formula; system; method; remark; E(TS) − E(adsorbed reactants) [eV]; energy of the transition state with respect to the infinitely separated reactants [eV]; reverse barrier from the adsorbed products [eV]
slab of Ge(111) whose top-layer atoms are each capped with one H; etch step (*Ge)SiH(OH)2 + HCl(g) → *GeH + SiHCl(OH)2(g) (HCl breaking the last Si-Ge back bond), supercell cross-section 1.25 nm²; rev-vdW-DF2//r2SCAN+rVV10; r2SCAN+rVV10 missed its lab check on barriers; 1.10; 0.77; 1.61